First-principles data

PBE+D4 gives the (110) surface of Li2AgAl [F-43m] (11.0 Å film) a work function of 3.80 eV.

DFT-HSE06 predicts that the (112̄0) surface of AlInZnS₄ [R3m] (4.0 Å film) has a calculated smallest direct gap of 2.701 eV.

DFT-PBEsol predicts that MgCdZn3Se5 [Imm2] has an electron effective mass of 0.10 m_e.

RPBE predicts that the (110) surface of anatase (TiO₂) (4.0 Å film) has a calculated smallest direct gap of 1.937 eV. In experiments on bulk TiO2 (anatase, I41/amd), the smallest direct gap is 3.5 eV.

SCAN gives Pt₆GeSi₂ [P6̄] a calculated band gap of 0.00 eV.

DFT-r2SCAN predicts that ordered Mg₀.₅Cd₀.₂₅Zn₀.₂₅O [P4/mmm] has a calculated widest gap near the Fermi level of 0.891 eV and a calculated gap between filled and empty levels of 0.891 eV.

DFT (LDA) predicts that the (112̄0) surface of BiMn [P6₃/mmc] (8.3 Å film) has a spin polarisation near the Fermi level of -7.55 % and a largest spin moment on one atom of 3.453 μB.

PBE+D3(BJ) gives an ultrathin sheet of ScAsSe₂Te [R3m] (1 layer) a mean distance to the nearest neighbour of 2.719 Å, a height between the outermost atoms of 6.438 Å and a lattice constant a of 3.888 Å.

HSE06@PBE gives the (100) surface of HfZrO4 [Pmmn] (7.1 Å film) an ionization potential of 7.02 eV.

DFT-r2SCAN gives Ca replacing K (12-fold site) in NbK₃O₈ [I4̄2m] (16.7% Ca) a net spin moment of the cell of 1 μB and a largest spin moment on one atom of 0.257 μB.

DFT-PBE predicts that TiVO4 [Cmmm] (under +1% of biaxial strain in the (001) plane ({001} on the underlying tetragonal axes)) has a density of states within about 0.4 eV of the Fermi level of 0.421 states/eV per atom, a spin polarisation near the Fermi level of 92.01 % and a largest spin moment on one atom of 0.962 μB.

DFT-r2SCAN predicts that Ga₂InP₃ [Cm] has a mean distance from P to its 4 nearest neighbours of 2.425 Å.

optB88-vdW predicts that a neutral vacant Zr site in ordered Hf₀.₇₅Zr₀.₂₅C [Cmmm] (32-atom cell, from the pure elements) (remark: doubtful: it includes the strain energy of another functional's geometry) has a formation energy of 8.99 eV.

DFT-PBEsol gives a neutral Bi vacancy in NiAs-type PtBi [P63/mmc] (48-atom cell) (remark: doubtful) a density of states within about 0.4 eV of the Fermi level of 0.547 states/eV per atom.

BLYP gives rock-salt HfN [Fm-3m] (remark: doubtful: it includes the strain energy of another functional's geometry) a formation energy of -1.81 eV/atom. As measured, HfN (Fm-3m) has a formation enthalpy of -88.2 kcal/mol, or -1.91 eV/atom (B1, 298 K).

DFT-PBEsol gives the (001) surface of η-AuSn4 [Ccce] (13.0 Å film) a work function of 4.30 eV.